First-principles data

| Crystal | Space group | Case | Method | Remark | Result |
|---|---|---|---|---|---|
| a free-standing (111) film of 3 cation layers cut from polar orthorhombic (Pca21) HfO2 | - | polar axis c, with 4 × (O replaced by 2 F) on each face per 45 Å² cell, faces named by its polarization as cut | LDA on r2SCAN+rVV10 geometries | not checked against measurements | bulk energy of the parent phase with respect to monoclinic P21/c bulk 48.6 meV per cation |
| pyridine adsorbed on bare wurtzite ZnO(10-10) | - | 0.75 intact molecules per nm² | r2SCAN+rVV10 | - | shortest bond length between an N atom of the adsorbate and an Zn atom of the surface 2.04 Å |
| Mo₂N (dimolybdenum nitride) | I4₁/amd | random substitution of molybdenum by silicon, concentration 9% on the molybdenum sublattice, 6.2 per 100 sites overall | DFT-PBEsol | the perfect host distorts too; even the perfect host changes shape in PBEsol, so it may not keep this structure; a cell changed shape, which a film might not allow | ρ_calc 9.16 g/cm^3; relative volume difference from the pristine crystal with the same number of sites (uncertain by 0.5 percentage points or more) -1.8 % |
| H₂* on Si-terminated Mo₅Si₃(110) | - | - | detailed balance with unit sticking on rev-vdW-DF2 | this method missed its lab check on binding energies | log₁₀ of the desorption rate coefficient in s⁻¹ at 200 °C 11.4; log₁₀ of the desorption rate coefficient in s⁻¹ at 300 °C 11.4; log₁₀ of the desorption rate coefficient in s⁻¹ at 400 °C 11.3 |
| NiAl (nickel monoaluminide) | Pm3̄m | isolated [111] nanowire with a diameter of 1.27 nm, made, Al₂₇Ni₂₇ per period, 54 atoms in total | DFT (r2SCAN) | not checked against measurements | formation energy per atom relative to the parent bulk crystal at 0 K 0.470 eV atom⁻¹; energy relative to bulk, normalised to the nominal surface area (T = 0 K) 2.05 J/m² |
| gas-phase reaction Cu(dmap)2 → Cu(CH3N(CH2)CH2CH(CH3)O) + Hdmap | - | Hdmap: 1-dimethylamino-2-propanol, dmap: 1-dimethylamino-2-propoxide | r2SCAN-D4//PBE0-D3(BJ) | not checked against measurements | enthalpy of reaction at 298 K 223.7 kJ mol⁻¹ |
| gaseous ZrI4 | - | name: zirconium tetraiodide | ωB97M-V//ωB97X-D3(BJ) | not checked against measurements; probably a little low, as the bonds to iodine come out too short | VEA 1.86 eV; vertical electron detachment energy of the anion 2.38 eV |
| amorphous SiO₂ surface bearing 4.1 OH per square nanometre | - | etch step (*O)3SiF + HF(g) → (*O)2SiF2 + *OH (HF breaking the Si-O back bond), starting geometry around one Si atom: Si-F bond of 1.58 Å, Si-O bonds of 1.60, 1.61 and 1.63 Å, in a cell of 1.45 nm² | RPBE//r2SCAN+rVV10 | r2SCAN+rVV10 missed its lab check on barriers; one patch of a glass that a learned potential made; one site of one small amorphous model; the reference surface relaxed to a lower form; the surface is metastable, as it has a lower form | intrinsic activation energy (relative to the adsorbed reactant) 1.27 eV; energy of the transition state relative to the isolated reactants 1.16 eV; Ea,rev 2.40 eV |
| alpha-Ga2O3 | R-3c | Y on Ga's site, neutral, 1e20 defects/cm³ | HSE06 (partly with r2SCAN force constants) + T-matrix and Boltzmann transport | the same calculation in r2SCAN missed its lab check | average rate of phonon scattering by defects at 1.5 THz from bond-stiffness changes alone 0.84 ns⁻¹; average rate of phonon scattering by defects at 2 THz from bond-stiffness changes alone 3.1 ns⁻¹; average rate of phonon scattering by defects at 3 THz from bond-stiffness changes alone 34 ns⁻¹; average rate of phonon scattering by defects at 4 THz from bond-stiffness changes alone 74 ns⁻¹; average rate of phonon scattering by defects at 6 THz from bond-stiffness changes alone 33 ns⁻¹; average rate of phonon scattering by defects at 8 THz from bond-stiffness changes alone 88 ns⁻¹ |
| a-InGaZnO₄ (cooling rate 270 K/ps) | - | Ga atom (bonded to 4 O; 3.03 Å from the defect) at interstitial H (charge -1; as a hydroxyl; nearest metals Ga at 2.5 Å, Zn at 2.6 Å, Ga at 2.6 Å, In at 2.8 Å and Ga at 3.0 Å) | HSE06 on r2SCAN geometries | such values missed their lab check; a learned potential made the glass; metals trap two of the electrons, and in HSE06 such forms are almost never as stable as charge +1; includes a lasting rearrangement of the glass | ⁷¹Ga QCC (C_Q) 21.5 MHz |
| TaN (tantalum nitride) | P6̄m2 | random substitution of nitrogen by hydrogen, concentration 6% on the nitrogen sublattice, 2.9 per 100 sites overall | DFT-PBEsol | - | typical nearest-neighbour H–H separation 4.64 Å; typical interatomic distance from hydrogen to the closest nitrogen atom 2.77 Å; typical interatomic distance from hydrogen to the closest tantalum atom 2.11 Å; typical nearest-neighbour N–N separation 2.87 Å; typical interatomic distance from nitrogen to the closest tantalum atom 2.21 Å; typical nearest-neighbour Ta–Ta separation 2.87 Å |
| gas-phase reaction AlMe(NH2)2 → AlMe(NH2) + NH2 | - | - | PBE0-D3(BJ) | not checked against measurements | bond dissociation enthalpy at 298 K 430.5 kJ mol⁻¹; entropy change of the reaction at 298 K and 1 bar 164 J/(mol K) |
| P21/c monoclinic phase of HfO₂ with Si dopants on 3.12% of cation sites and Sn co-dopants on 3.12% | - | relaxed lattice parameters and positions (zero stress), one Hf₃₀SiSnO₆₄ SQS, no configurational averaging | DFT (r2SCAN) | not checked against measurements | one third of the trace of the optical dielectric tensor 4.50 |
| β-zirconium monosilicide | Cmcm | - | r2SCAN with spin–orbit coupling | not checked against measurements | e-ph coupling constant 0.169; λtr (∥ a) 0.162; transport e-ph coupling strength in the b direction, λtr,b 0.170; transport electron-phonon coupling strength λtr for current along c 0.168; Allen-Dynes logarithmic average phonon frequency 25.3 meV |
| the reaction Ru(cymene)* + O* → Ru(cyclo[C(C(CH3)2)CHCHC(CH3)CHCH])* + OH* on Ru(10-11) | - | cymene: p-cymene | harmonic transition-state theory on r2SCAN+rVV10//rev-vdW-DF2 | the same calculation in rev-vdW-DF2 missed its lab check on barriers; the barrier may be too low, as DFT didn't follow the whole path | log10 k_fwd (s⁻¹ per site, unit coverages) at 200 °C -2.2; log10 k_fwd (s⁻¹ per site, unit coverages) at 300 °C 0.5; log10 k_fwd (s⁻¹ per site, unit coverages) at 400 °C 2.5; log10 kb (s⁻¹ per site, unit coverages) at 300 °C -2.3 |
| IrAl | Pm3̄m | (110) APB, displacement vector 1/2[11̄1], after lateral sliding from the ideal structure, 2% in-plane biaxial tensile strain | RPBE on r2SCAN geometries | the same calculation in r2SCAN missed its lab check | planar fault energy 499 mJ/m² |
| gas-phase reaction Hf(CH3)2Cp2 + HOSiH2OSiH2OH → Hf(OSiH2OSiH2OH)(CH3)Cp2 + CH4 | - | second reactant: a molecular model of a pair of neighbouring silanols; surface modeled: silica | ωB97M-V//ωB97X-D3(BJ) | not checked against measurements | ΔH_rxn at 298 K -205.3 kJ mol⁻¹; ΔG_rxn (100 °C, 1 bar) -180.7 kJ mol⁻¹; ΔG_rxn (200 °C, 1 bar) -172.9 kJ mol⁻¹; ΔG_rxn (300 °C, 1 bar) -164.9 kJ mol⁻¹; ΔG_rxn (400 °C, 1 bar) -156.6 kJ mol⁻¹ |
| free-standing (001) slab of tetragonal (P42/nmc) Hf₀.₅Zr₀.₅O₂ with 6 cation layers | - | clean slab, Hf and Zr on alternating planes, indexed to a 3.6 × 3.6 × 5.2 Å bulk cell | r2SCAN+rVV10 | not checked against measurements | layer-averaged cation Bader charge (cation layer 1 from the surface, mean of top and bottom) 2.60 e; layer-averaged cation Bader charge (cation layer 2 from the surface, mean of top and bottom) 2.66 e; layer-averaged cation Bader charge (cation layer 3 from the surface, mean of top and bottom) 2.67 e |
| rutile tin dioxide | P4₂/mnm | point defect Sb_Sn, +1 charge state, 1 × 10²⁰ defects per cm³, excluding phonon scattering by free carriers | HSE06 (partly with r2SCAN force constants) + T-matrix and Boltzmann transport | the same calculation in r2SCAN missed its lab check on dopants that give free carriers; the defect's scattering is probably a little low | defect contribution to the mean phonon scattering rate at 1.5 THz 0.060 ns⁻¹; defect contribution to the mean phonon scattering rate at 2 THz 0.22 ns⁻¹; defect contribution to the mean phonon scattering rate at 3 THz 2.7 ns⁻¹; defect contribution to the mean phonon scattering rate at 4 THz 8.1 ns⁻¹; defect contribution to the mean phonon scattering rate at 6 THz 21 ns⁻¹; defect contribution to the mean phonon scattering rate at 8 THz 50 ns⁻¹ |
| vdW heterobilayer (top layer PtSe₂, bottom layer SnS₂, 0° twist, AbC AbC stacking) | - | bottom-up stacking notation, uppercase anions, strained into a commensurate 1×1 cell | optB86b-vdW | not checked against measurements | E_VBM − E_vac (top side) -5.745 eV; conduction band edge Ec relative to the vacuum level on the upper side -5.400 eV |
| Ge(100)-(2×1), with one OH and one H on each dimer, and every OH on the same side of the row | - | reaction O-H* + Hf(NEtMe)4 → O-Hf(NEtMe)3* + HNEtMe (first ligand exchange), 1.28 nm² cell | r2SCAN+rVV10 | crowded by its periodic images | ZPE correction to the adsorption energy of the unreacted adsorbed state 0.01 eV |
| gaseous Al(SiH3) | - | name: (silyl)aluminium | ωB97X-D3(BJ) | - | Al–Si distance 2.544 Å |
| Si₀.₂₅Ge₀.₇₅(001) 2×1 surface with spectator H adatoms away from the reaction site, its in-plane lattice fixed to that of Si (−3.0% strain) | - | reaction Si2H6(g) → SiH3* + SiH3* (dissociative adsorption) at the two atoms of one dimer (bare Si and bare Si), surface cell area 2.36 nm² | HSE06-D3(BJ)//r2SCAN+rVV10 | r2SCAN+rVV10 missed its lab check on barriers; one random arrangement of the alloy | activation barrier from the adsorbed state 0.37 eV; apparent activation energy (TS relative to the separated reactants) -0.30 eV; reverse reaction barrier 2.53 eV; overall energy barrier (largest rise from any state to a later one) 0.37 eV |
| amorphous MoO₃, OH coverage 4.1 nm⁻² (native MoOx model) | - | reaction O-H* + Ru(dmbd)(CO)3 → O-Ru(CO)3(dmbd·H)* (Ru(dmbd)(CO)3 = tricarbonyl(2,3-dimethylbutadiene)ruthenium), surface cell area 1.46 nm², p = 10 Pa | transition-state theory on HSE06-D3(BJ)//r2SCAN+rVV10 | r2SCAN+rVV10 missed its lab check on sticking probabilities; a lower path may exist; a structure isn't fully relaxed; an electron probably moves on adsorption; its electronic state is in doubt; one patch of a glass that a learned potential made; the path was followed in a higher electronic state | kB T² d ln k/dT for the reaction from the adsorbed state at 250 °C 0.48 eV; log10 of the first-order rate constant for reaction of the adsorbed species, in s⁻¹, at 250 °C 8.9; log10(forward TOF / s⁻¹) at 250 °C, without the back reaction 1.6 |